ZnNi3Ca2Ge4 (P-4m2) by r²SCAN -> ε_2 at 3 eV excluding the intraband (Drude) term 7.6, ε_2 at 5 eV excluding the intraband (Drude) term 7.8
CuRhLaP2 (I-4m2) by r²SCAN -> ε_2 at 3 eV excluding the intraband (Drude) term 11, ε_2 at 5 eV excluding the intraband (Drude) term 9.3